At the vdW-DF-C09 level, a neutral Sb-on-Ga antisite in AsBGaSb [Pmm2, No. 25] (simulation box of 32 atoms) shows a N(E) within ~0.4 eV of EF of 0.164 states/eV per atom.